Computed values

Compound & Symmetry & System & Method & Remark & Result \\
\hline
aluminum(III) oxide (Al₂O₃) & R-3c & (01-12) cleavage with H occupying interstitial sites on the fracture plane, structure type: corundum, Γ_H = 8.2 nm⁻² (2 per primitive planar cell), cell charge q = 0, atomic layer spacing at the cut 1.35 Å, O/O termination & r2SCAN+rVV10 on r2SCAN geometries & not checked against measurements & change in the rigid work of separation per H atom (from the pure crystal's) -0.88 eV; peak traction (in rigid separation, estimated at r2SCAN's peak opening) 34.9 GPa; relative change in the peak traction (from the pure crystal's, estimated at r2SCAN's peak opening) -21.4 % \\
carbon (C) & Fd-3m & (111) cleavage with H occupying interstitial sites on the fracture plane, 18.24 H atoms/nm² (1 per primitive in-plane cell), charge-neutral supercell, cleaved between atomic layers 1.54 Å apart & PBEsol on rescaled r2SCAN geometries & not checked against measurements; the guests by themselves already part the crystal & change in the rigid work of separation per H atom (from the pure crystal's) -4.31 eV; peak traction (in rigid separation, estimated at r2SCAN's peak opening) 0.83 GPa; relative change in the peak traction (from the pure crystal's, estimated at r2SCAN's peak opening) -99.2 % \\
Rh & Fm-3m & cleavage through a sheet of interstitial H in the (111) plane, 4.0 H per nm² or 1 per 4 primitive cells of the plane, neutral cell, cut between atomic planes 2.19 Å apart & RPBE on rescaled r2SCAN geometries & not checked against measurements; may be of another magnetic state & change in the rigid work of separation per H atom (from the pure crystal's) -0.63 eV; peak traction (in rigid separation, estimated at r2SCAN's peak opening) 27.7 GPa; relative change in the peak traction (from the pure crystal's, estimated at r2SCAN's peak opening) -7.2 % \\
germanium (Ge) & Fd-3m & (111) cleavage with H occupying interstitial sites on the fracture plane, 7.16 H atoms/nm² (1 per primitive in-plane cell), charge-neutral supercell, cleaved between atomic layers 2.46 Å apart & PBEsol on rescaled r2SCAN geometries & not checked against measurements; the guests' form in the crystal is probably only metastable & change in the rigid work of separation per H atom (from the pure crystal's) -1.52 eV; peak traction (in rigid separation, estimated at r2SCAN's peak opening) 6.69 GPa; relative change in the peak traction (from the pure crystal's, estimated at r2SCAN's peak opening) -57.2 % \\
cobalt metal (Co) & P6₃/mmc & (0001) cleavage with H occupying interstitial sites on the fracture plane, hydrogen sheet concentration 9.56/nm², equivalent to 1 in every 2 primitive planar cells, neutral supercell, split at an interlayer distance of 1.98 Å & RPBE on rescaled PBEsol geometries & not checked against measurements & change in the rigid work of separation per H atom (from the pure crystal's) -0.57 eV; peak traction (in rigid separation, estimated at PBEsol's peak opening) 25.8 GPa; relative change in the peak traction (from the pure crystal's, estimated at PBEsol's peak opening) -10.6 % \\
carborundum (SiC) & P6₃mc & (0001) cleavage with H occupying interstitial sites on the fracture plane, 4H phase, planar H concentration 12.2 at./nm², i.e. 1 per primitive surface unit cell, electrically neutral cell, plane spacing d = 1.89 Å at the cut, Si termination facing C termination & PBEsol on rescaled r2SCAN geometries & not checked against measurements; may depend on the slab's thickness; the guests by themselves already part the crystal & change in the rigid work of separation per H atom (from the pure crystal's) -3.97 eV \\
elemental silicon (Si) & Fd-3m & (111) cleavage with H occupying interstitial sites on the fracture plane, 15.61 H atoms/nm² (2 per primitive in-plane cell), charge-neutral supercell, cleaved between atomic layers 2.36 Å apart & PBEsol on rescaled r2SCAN geometries & not checked against measurements; the guests by themselves already part the crystal & change in the rigid work of separation per H atom (from the pure crystal's) -1.32 eV; peak traction (in rigid separation, estimated at r2SCAN's peak opening) 0.07 GPa; relative change in the peak traction (from the pure crystal's, estimated at r2SCAN's peak opening) -99.7 % \\
molybdenum (Mo) & Im-3m & (100) cleavage with H occupying interstitial sites on the fracture plane, 20.14 H atoms/nm² (2 per primitive in-plane cell), charge-neutral supercell, cleaved between atomic layers 1.58 Å apart & r2SCAN & not checked against measurements; r2SCAN probably overstates the clean faces' magnetism & change in the rigid work of separation per H atom (from the pure crystal's) -1.10 eV; peak traction (in rigid separation) 29.6 GPa; relative change in the peak traction (from the pure crystal's) -31.0 % \\
aluminium nitride (AlN) & P6₃mc & (10-10) cleavage with H occupying interstitial sites on the fracture plane, WZ phase, H coverage of the plane 3.24 nm⁻² = 1 per 2 primitive surface cells, cell charge q = 0, interlayer distance at the cut 1.79 Å, both surfaces Al–N terminated & r2SCAN & not checked against measurements & change in the rigid work of separation per H atom (from the pure crystal's) -1.14 eV; peak traction (in rigid separation) 41.4 GPa; relative change in the peak traction (from the pure crystal's) -7.1 % \\
platinum (Pt) & Fm-3m & (111) cleavage with H occupying interstitial sites on the fracture plane, hydrogen sheet concentration 3.72/nm², equivalent to 1 in every 4 primitive planar cells, neutral supercell, split at an interlayer distance of 2.27 Å & r2SCAN & not checked against measurements; a lower, probably false magnetic state was set aside & change in the rigid work of separation per H atom (from the pure crystal's) -1.02 eV; peak traction (in rigid separation) 22.5 GPa; relative change in the peak traction (from the pure crystal's) -17.4 % \\
elemental ruthenium (Ru) & P6₃/mmc & (0001) cleavage with H occupying interstitial sites on the fracture plane, hydrogen sheet concentration 3.95/nm², equivalent to 1 in every 4 primitive planar cells, neutral supercell, split at an interlayer distance of 2.13 Å & r2SCAN & not checked against measurements & change in the rigid work of separation per H atom (from the pure crystal's) -1.06 eV; peak traction (in rigid separation) 36.4 GPa; relative change in the peak traction (from the pure crystal's) -8.1 % \\